compound	symmetry	theory	remark	result
Ge4OF6	R3	rev-vdW-DF2	doubtful	direction-averaged hole mass m_h (harmonic mean) 3.089 m0
Na3ClBr2	P-3m1	DFT (LDA)	-	direction-averaged hole mass m_h (harmonic mean) 0.986 m0; polycrystalline shear modulus in the Voigt-Reuss-Hill approximation 15.34 GPa; Young's modulus (Voigt–Reuss–Hill average) 38.93 GPa; C11 47.33 GPa; C12 16.12 GPa